According to rev-vdW-DF2, CdI2-type SiS2 (P-3m1) (+2.25% shear strain between [0001] and [11-20]) (remark: doubtful) has a mh* (harmonic average over directions) of 0.568 mₑ.
At the GGA-PBEsol level, B2CeMn3 (P6/mmm) shows a ΔHf of -0.34 eV per atom.
According to TPSS, InSb (-0.8% biaxial strain in the (110) plane) has an energy relative to the unstrained structure of 1.420 meV/atom and a ⟨σ∥⟩ (tension positive) of -0.611 GPa.
At the vdW-DF level, H8Si (I-4m2) (at 1 GPa) (remark: doubtful) shows a mh* (harmonic average over directions) of 3.629 mₑ.
According to WC, Mg2CdZn2S5 (I-4m2) has a V/N of 21.7 Å³ per atom.
According to rMS-RPBEl, Ba2PdS (R-3m) (remark: doubtful) has a mh* (harmonic average over directions) of 0.484 mₑ.
At the HSE level, Cd2Zn3Se5 (I-4m2) shows a computed energy gap of 1.85 eV.
According to SOGGA, MoMn3Se4 (P-43m) (remark: doubtful) has a ΔHf of -0.25 eV per atom.